crystal  space group  case  method  remark  result
trigonal LuSnSbO₆  P312, no. 149  -  SevenNet-0 (machine-learned potential)  -  lowest optical phonon at the zone centre (negative if imaginary) 105.3 cm⁻¹
BaSbO3  R-3  -2.25% biaxial strain in the (11-20) plane, other dimensions held  hybrid DFT (HSE06)  -  lowest optical phonon at the zone centre (negative if imaginary) 46.96 cm⁻¹
rhombohedral GaAlN₂  R3m, no. 160  +1% isotropic strain within the (0001) plane  DFT (r2SCAN)  -  lowest optical phonon at the zone centre (negative if imaginary) 188.8 cm⁻¹; mean lattice thermal conductivity at 300 K 138.3 W/(m K); lattice thermal conductivity across the c axis at 300 K 154.2 W/(m K); lattice thermal conductivity along the c axis at 300 K 106.5 W/(m K); mean lattice thermal conductivity at 300 K with a single isotope of each element 148.5 W/(m K)
trigonal SrPtTeO₆  P312, no. 149  -3% isotropic strain within the (0001) plane  r²SCAN+D3(BJ)  -  lowest optical phonon at the zone centre (negative if imaginary) 128.9 cm⁻¹; mean electronic relative permittivity 3.937; long-wavelength refractive index (mean over directions) 1.984; birefringence (extraordinary less ordinary index) -0.328
orthorhombic ScNi₄Al  Cmmm, no. 65  -  DFT (r2SCAN)  -  lowest optical phonon at the zone centre (negative if imaginary) 99.20 cm⁻¹
rhombohedral Mg₂BiSbO₆  R-3, no. 148  -  hybrid DFT (HSE06)  -  lowest optical phonon at the zone centre (negative if imaginary) 102.7 cm⁻¹
ZrPd3  Pm-3m  -  WC  -  lowest optical phonon at the zone centre (negative if imaginary) 140.3 cm⁻¹
monoclinic MgHgZnCdTe₄  Cm, no. 8  -3% isotropic strain within the (010) plane  GAM  -  lowest optical phonon at the zone centre (negative if imaginary) 23.09 cm⁻¹
triclinic NBrCl  P-1, no. 2  -  HSE06+D3  -  lowest optical phonon at the zone centre (negative if imaginary) -126.1 cm⁻¹
monoclinic PdCuZn₄  C2/m, no. 12  -  DFT (PBEsol)  -  lowest optical phonon at the zone centre (negative if imaginary) 81.17 cm⁻¹; electron-phonon coupling constant λ 0.359; electrons' mean free path at 300 K 13.35 nm
tetragonal Cs₃Ag₂Br  P4/mmm, no. 123  at the lattice parameters of Cs₃Ag₂I  hybrid DFT (HSE06)  -  lowest optical phonon at the zone centre (negative if imaginary) 17.89 cm⁻¹
A15 V₃Ga  -  +1.5% isotropic strain within the (001) plane  PET-MAD-S 1.6 (machine-learned potential)  -  lowest optical phonon at the zone centre (negative if imaginary) 96.88 cm⁻¹
tetragonal In₂B₃N₅  I-4m2, no. 119  -  hybrid DFT (HSE06)  -  lowest optical phonon at the zone centre (negative if imaginary) 47.15 cm⁻¹
Sn2Ge4SiC  Fmm2  +2.4% uniaxial strain along [001], other dimensions held  SevenNet-0 (machine-learned potential)  doubtful: it relaxed to a cell whose proportions differ from the given one's by over 8%  lowest optical phonon at the zone centre (negative if imaginary) 58.67 cm⁻¹
trigonal SrLaZn₃In  P3m1, no. 156  -  DFT (PBEsol)  -  lowest optical phonon at the zone centre (negative if imaginary) 64.23 cm⁻¹
rhombohedral Ga₂AlIn₂Sb₅  R3m, no. 160  -  DFT (r2SCAN)  -  lowest optical phonon at the zone centre (negative if imaginary) 29.57 cm⁻¹
triclinic WNb₂  P-1, no. 2  -  DFT (r2SCAN)  -  lowest optical phonon at the zone centre (negative if imaginary) 113.6 cm⁻¹
Mg2Zn3SSe4  R3m  +1.6% biaxial strain in the (10-10) plane  hybrid DFT (HSE06)  -  lowest optical phonon at the zone centre (negative if imaginary) 37.34 cm⁻¹
tetragonal W₂SiP  P4mm, no. 99  -  DFT (PBEsol)  -  lowest optical phonon at the zone centre (negative if imaginary) 154.7 cm⁻¹; resistivity from phonons at 300 K (in the basal plane) 12.76 μΩ cm; resistivity from phonons at 300 K (along c) 10.62 μΩ cm; electron-phonon coupling constant λ 0.281; electrons' mean free path at 300 K 11.63 nm
tetragonal CoNiCu₂  I-4m2, no. 119  -  hybrid DFT (HSE06)  doubtful: the cells may be in different spin or electronic states, so their differences needn't come from the stated change  lowest optical phonon at the zone centre (negative if imaginary) 160.1 cm⁻¹
Cd2Mg3ZnTe6  P1  -  DFT (r2SCAN)  -  lowest optical phonon at the zone centre (negative if imaginary) 35.19 cm⁻¹
trigonal Zr₂SSe₃  P-3m1, no. 164  -  GFN1-xTB (tight binding)  doubtful: it relaxed to a cell whose proportions differ from the given one's by over 8%  lowest optical phonon at the zone centre (negative if imaginary) 42.56 cm⁻¹
monoclinic La₃H₃I₂ClBr₃  Cm, no. 8  -  rVV10  -  lowest optical phonon at the zone centre (negative if imaginary) 58.25 cm⁻¹
tetragonal Li₂Mg₂SbAs  P4mm, no. 99  -  PET-OMat-S (machine-learned potential)  -  lowest optical phonon at the zone centre (negative if imaginary) -95.07 cm⁻¹